Calculated properties

NbPdS3 (P-31m); r2SCAN+rVV10; V/N 18.0 Å3/atom